DFT results

compound & symmetry & theory & result \\
\hline
Na$_2$Sr$_6$Rh & Fm$\bar{3}$m, #225 & r2SCAN & electrons per atom (filled shells, Rh 4d) 9.2; band centre from the Fermi level (filled shells, Rh 4d) -1.95 eV \\
Nb4CuGaC2 & P-6m2 & r2SCAN & electrons per atom (filled shells, Nb 4d) 4.1; band centre from the Fermi level (filled shells, Nb 4d) -3.14 eV; electrons per atom (filled shells, Cu 3d) 9.6; band centre from the Fermi level (filled shells, Cu 3d) -3.13 eV; electrons per atom (filled shells, Ga 4s) 1.1; band centre from the Fermi level (filled shells, Ga 4s) -6.50 eV \\